- AsBeLiO4 (R3, no. 146): r2SCAN cell volume per atom 11 A^3/atom
- CuMn2O8P2 (P2_1/c, no. 14): r2SCAN+U total magnetic moment per atom 0.0 μB/atom